compound  space group  system  functional  remark  result
alpha-quartz SiO2  P3221  As on Si's site next to Ga on Si's site, in its lowest form at each charge  HSEsol  not checked against measurements  (+1/0) donor level above the valence band 0.44 eV; linear pressure coefficient of ε(+1/0) − E_VBM 22 meV/GPa; d(EC − ET)/dp, +1/0 level 82 meV/GPa
reaction W(CH3)6* + H* → W(CH3)5* + CH4* on the W(110) surface  -  -  optB88-vdW//rev-vdW-DF2  the same calculation in rev-vdW-DF2 missed its lab check; the path may rise further; a lower path, on which other bonds change too, may exist; only an estimate, as no saddle converged; further bonds break past the saddle  activation energy relative to the separately adsorbed reactants 0.32 eV
SrF2(111)  -  reaction SrBr* + F* + SiBr4(g) → SrBr2* + SiFBr3(g) at a top Sr atom (originally bonded to 7 F), 1.29 nm² cell  RPBE//r2SCAN+rVV10  not checked against measurements; a state may be metastable  ΔE_uptake of the ligand -0.39 eV
pristine Ir(111)  -  band of the antisymmetric Ir-O stretch of O bonded to three Ir (2 modes per cell) at the reacting site after the step RuO4 → RuO3* + O*, 1.0 nm² cell  rev-vdW-DF2  not checked against measurements; the product may have lower forms  per-cell infrared absorption intensity for light polarized normal to the surface 0.0 km/mol
PbTiO3 with the perovskite structure  -  (111) film at +2% biaxial strain, space group Cm, pseudocubic axes a ≤ b ≤ c  r2SCAN+rVV10  not checked against measurements  average a-axis polar displacement of titanium atoms 0.075 angstrom; mean polar displacement Δ_Ti along b 0.075 angstrom; average c-axis polar displacement of titanium atoms 0.278 angstrom
amorphous In-Ga-Zn-O (In:Ga:Zn = 4:1:1)  -  In atom (bonded to 6 O; to 5 O without the defect; 2.52 Å from the defect) at interstitial H (charge +1; as a hydroxyl; nearest metals In at 2.5 Å, In at 2.5 Å, In at 2.8 Å, In at 3.0 Å and In at 3.3 Å)  r2SCAN  not checked against measurements; a learned potential made the glass; without the cell's charged background, about 0.2 eV higher per unit of positive charge; with the core hole its sign may differ  initial-state contribution to the In 1s binding energy shift from the average over In atoms in the defect-free film -0.06 eV; initial-state In 1s core-level binding energy shift relative to the same atom in the defect-free structure 0.35 eV
anatase TiO2  I41/amd  chromium incorporated on the titanium sublattice (CrTi), charge +1, spin 1/2, about Cs symmetry, nucleus: O with 1 Cr at 1.63 Å and 2 Ti at 2.24 to 2.35 Å, 1.63 Å from the atom with the most spin  HSE06  -  oxygen-17 hyperfine interaction tensor eigenvalue closest to zero -6.88 MHz; oxygen-17 hyperfine interaction tensor eigenvalue with the middle absolute value 9.26 MHz; ¹⁷O principal hyperfine coupling constant (largest in magnitude) 42.0 MHz; core correction A1c to the ¹⁷O Fermi-contact hyperfine coupling -27.4 MHz
monoclinic HfO2  P21/c  Si on Hf's site next to interstitial H, net spin 0 μB at charge +1 and 1 μB at charge 0  HSE06  one charge is never the lowest (negative U); one vibration describes it poorly; the host also self-traps holes; such values missed their lab check  emission FWHM at 0 K for hole capture in charge state 0 0.51 eV
WC  P-6m2  chromium incorporated on the tungsten sublattice (CrW), rich limits set by the pure elements or spontaneous vacancies, ignoring other compounds  RPBE on r2SCAN geometries  not checked against measurements  Cr impurity formation energy in the W-rich limit, referenced to bulk Cr 0.72 eV; Cr impurity formation energy in the C-rich limit, referenced to bulk Cr 0.32 eV
monoclinic ZrO2  -  bismuth incorporated on the zirconium sublattice (BiZr), net spin 1 μB at charge 0 and 0 μB at charge -1  DD-r2SCAN  one charge is never the lowest (negative U)  mass-weighted displacement ΔQ between charge states 0 and -1 1.40 amu^½ Å; ΔR_max between charge states 0 and -1 0.13 angstrom
reactant complex of the gas-phase protolysis Nb((CH3)3CN)(N(CH3)2)3 + H2O2 → Nb((CH3)3CN)(N(CH3)2)2(OOH) + HN(CH3)2  -  singlet  PW6B95-D3(BJ)//ωB97X-D3(BJ)  not checked against measurements  ΔH_298 with respect to the isolated reactants -31.5 kJ mol⁻¹
wurtzite GaN  P63mc  Fe on Ga's site next to Li on Ga's site, charge +1, spin 3, about Cs symmetry, nucleus: Ga with 4 N at 1.93 to 1.95 Å, 4.54 Å from the atom with the most spin, mean of 2 alike  HSE06  may be spin-contaminated; the isotropic part lacks core polarization  Fermi contact term for ⁶⁹Ga -17.3 MHz; dipolar hyperfine coupling T(⁶⁹Ga) (A∥ = A_iso + 2T) 0.28 MHz
clean silver (111) surface  -  ordered monolayer of the amine C4H11N (R-NH2 → RNH2*, R = butyl), 3.97 molecules per nm², 2 per cell  r2SCAN+rVV10 on rev-vdW-DF2 geometries  not checked against measurements  surface work function prior to functionalisation 4.55 eV
Ge-I  -  antimony-vacancy complex (SbGe–VGe), in its lowest form at each charge  HSE06  the spin is unsure  min eig(Pij), elastic dipole tensor, q = -1, EF − E_VBM = 0 (positive for expansion) -6.3 eV; intermediate principal value of the elastic dipole tensor (positive = expansive) for charge state -1, Fermi level at the VBM -6.3 eV; most positive principal value of the elastic dipole tensor for charge state -1, Fermi level pinned at the VBM (positive for an expansive defect) 0.6 eV
Ge4SeS3  P-1  Sb on Se's site, an ordered alloy  r2SCAN+rVV10  the spin is unsure  number of unpaired electrons (q = 0) 1; number of unpaired electrons (q = -1) 0.0; Sb local moment for q = 0 (PAW sphere) 0.19 Bohr magnetons
the reaction AlCl* → Al* + Cl* on Al/Rh-terminated RhAl(110) precovered with 8.9 O per nm²  -  1.01 nm² cell  harmonic transition-state theory on rev-vdW-DF2  this method missed its lab check on clean surfaces' barriers; the saddle has no imaginary mode on a rigid slab; the surface itself rearranges; the layer rearranges into a higher form than its reference, and a lower one may exist; may include a further rebuilding of the surface; any barrier to entering the layer is left out  log10 of the reactive uptake coefficient at 300 °C, excluding site blocking by the layer 0.0
Ni2Al3  P-3m1  P trapped at a vacancy of Al, the lowest of the inequivalent Al sites, P next to 5 Ni and 6 Al  r2SCAN+rVV10 on rescaled r2SCAN geometries  not checked against measurements; includes the vacancy's move to another kind of site  binding energy Eb between the vacancy and the P interstitial (zero-point vibrations omitted, positive if binding is favourable) 3.64 eV; zero-point-corrected vacancy binding energy E_bind of interstitial P (ZPE from r2SCAN, positive when binding is favorable) 3.65 eV
amorphous Si3N4 terminated with 4.3 F and 4.3 NH per nm²  -  O atom (in C2H3O2; bonded to C; accepting an H bond from N) of reacted acetic acid (split into C2H3O2 (on Si) and H (on N)), coverage 0.86 per nm²  r2SCAN ΔSCF on r2SCAN+rVV10 geometries  not checked against measurements; one small patch, and a learned potential made the glass; the surface is metastable, as it has a lower form; other products may be lower  O 1s binding energy minus that of O bonded to C in gaseous AcOH -1.11 eV; O 1s CLS in the initial-state approximation, relative to O bonded to C in isolated AcOH molecules 0.48 eV; screening contribution to the O 1s binding energy shift with respect to O bound to C in gaseous AcOH -1.59 eV
Ga7AlAs8  F-43m  Bi on Al's site, an ordered alloy  r2SCAN with HSE06 band edges  spin-orbit coupling matters here, and is left out  (+2/+1) double donor level above the valence band 0.30 eV; (+2/+1) double donor level below the conduction band 1.18 eV; (+1/0) donor level above the valence band 0.87 eV; (+1/0) donor level below the conduction band 0.61 eV
wurtzite AlN  P63mc  Cr on Al's site, charge -1, spin 2, about C3v symmetry, nucleus: Al with 4 N at 1.86 to 1.91 Å, 3.08 Å from the atom with the most spin, mean of 3 alike  DD-PBE0 on HSE06 geometries  the isotropic part lacks core polarization  isotropic ²⁷Al HFCC 4.42 MHz; ²⁷Al anisotropic hyperfine constant b (A∥ = a + 2b) 0.58 MHz
step N2H4* + O* → NH2NH* + OH* on Ru(10-15) with a preadsorbed O coverage of 8.9 nm⁻²  -  1.35 nm² cell  r2SCAN+rVV10//rev-vdW-DF2  the same calculation in rev-vdW-DF2 missed its lab check on clean surfaces' barriers; the layer rearranges into a higher form than its reference, and a lower one may exist; the search may have missed a lower arrangement of the layer  activation energy relative to the separately adsorbed reactants 0.59 eV; reverse Ea relative to isolated adsorbed products 0.53 eV; change in transition-state energy from the clean surface, with both energies relative to the gas 0.99 eV
SiH3N(CH3)2(ads) → SiH2N(CH3)2(ads) + H(ads) on acac-precovered (2.6 nm⁻²) Co/Si-terminated CoSi(100)  -  1.56 nm² cell, acac: acetylacetonate  harmonic transition-state theory on r2SCAN+rVV10//rev-vdW-DF2  the same calculation in rev-vdW-DF2 missed its lab check on clean surfaces' barriers; the energy of spin polarization is rev-vdW-DF2's; any barrier to entering the layer is left out; the slab's lower magnetic state isn't used; may be too fast, as any rise to the separated fragments isn't counted  log10 of the reactive uptake coefficient at 300 °C, excluding site blocking by the layer -2.3
hydroxylated α-Al2O3(0001) surface bearing 15.3 bridging OH per nm²  -  reaction O-AlMeCl* + N2O → O-AlCl(OMe)* + N2 (oxidant's insertion; following O-H* + AlMe2Cl → O-AlMeCl* + CH4; the grafted Al is bonded to one O and two OH of the surface), 1.37 nm² cell  rev-vdW-DF2//r2SCAN+rVV10  not checked against measurements  intrinsic activation energy (adsorbed state to transition state) 1.48 eV; E(TS) − E(separated reactants) 1.15 eV; transition-state energy relative to the adsorbed products 4.62 eV; overall barrier for reaction and desorption, taken as the largest uphill energy difference from any earlier to any later state 1.48 eV
slab model of the orthorhombic Pca21 Hf0.5Zr0.5O2 (100) surface (free-standing, 6 cation layers)  -  polar axis c, Hf and Zr in alternate planes, 1×2 cell, bare, doped with 2 Dy for Hf and 1 O vacancy per 51 Å² cell, dopants in the outermost cation layer at the face with the lower vacuum level before doping  one-shot HSE06 on r2SCAN+rVV10 orbitals and geometries  the same calculation in r2SCAN+rVV10 missed its lab check; the doped film is only metastable; the doped film is only metastable with the dopants in the middle; includes a rearrangement of a face with the dopants in the middle  segregation energy of Dy from the film's middle, negative if favorable -0.350 eV per Dy
Se on Si's site near the interface of pseudomorphic Si0.75Ge0.25 on Si(001)  -  2.1 Å into the Si0.75Ge0.25 from interface 1, at a site bonded to 4 Si, Fermi level at the VBM of Si0.75Ge0.25, against trigonal Se and Si  HSE06  one site in one model; not checked against measurements  defect formation energy E_f for q = +2 0.75 eV; defect formation energy E_f for q = +1 1.05 eV; defect formation energy E_f for q = 0 1.70 eV
α-Ga2O3  R-3c  boron incorporated on the gallium sublattice (BGa), charge +4, B relaxed off the site, no free-carrier scattering, 1e20 defects/cm³, averaged over directions  r2SCAN + T-matrix and Boltzmann transport  this method missed its lab check on dopants that give free carriers; the defect's scattering is probably a little low; rough, as an atom is too loosely held to be harmonic  phonon thermal conductivity at 300 K with defect-induced force-constant changes but no mass difference 9.33 W/mK
fluorinated monoclinic ZrO2(-111), with 18.0 F per nm²  -  reaction Zr(OCH3)2* + F* + CH3OH(g) → Zr(OCH3)3* + HF(g) at a top Zr atom (originally bonded to 6 F; already out on the surface, 6.4 Å from its lattice site), in a rebuilt form of the surface, 1.33 nm² cell  rev-vdW-DF2//r2SCAN+rVV10  not checked against measurements; includes a rearrangement of the surface; the surface has many rebuilt forms, and lower ones may exist; the surface is metastable, as it has a lower form  ΔE_uptake of the ligand 0.21 eV
4H-SiC  -  boron-sulfur pair (BC–SC), in its lowest form at each charge  r2SCAN  not checked against measurements  defect relaxation volume for q = 0 15.2 Å³; strain derivative of the formation energy in charge state 0 under tensile biaxial strain in the (001) plane -408 meV/%; strain derivative of the defect formation energy for uniaxial stress along [100] (tensile strain positive), charge state 0, minimum over defect orientations -167 meV/%; highest slope of formation energy vs. tensile strain among defect orientations, uniaxial stress along [100], charge 0 -154 meV/%
HCHO* → CH2* + O* on Rh(100)  -  -  rev-vdW-DF2  this method missed its lab check  Ea from the adsorbed reactant 1.05 eV; apparent activation barrier, referenced to the gas-phase reactant -0.47 eV
C  Fd-3m  Se on C's site, net spin 0 μB at charge 0 and 1 μB at charge -1, in a metastable form at charge 0  DD-r2SCAN  such values missed their lab check  emission FWHM at 0 K for hole capture in charge state -1 0.33 eV
InGaZnO4 quenched into the amorphous state at 3 K ps⁻¹  -  Ga atom (bonded to 4 O at 1.81 to 1.96 Å), defect-free, quenched sample 6  HSE06 on r2SCAN geometries  such values missed their lab check; a learned potential made the glass  nuclear quadrupole coupling constant C_Q of ⁷¹Ga -27.3 MHz
ordered Ga0.125Al0.875N  Cm  iridium incorporated on the aluminum sublattice (IrAl), an ordered alloy, on the 4b site with 4 N neighbours at a mean 1.89 Å  r2SCAN  -  d_min(Ir–N), q = -1 2.11 angstrom; Ir off-site displacement, q = -1 0.16 angstrom; d_min(Ir–N), q = -3 2.10 angstrom; Ir off-site displacement, q = -3 0.60 angstrom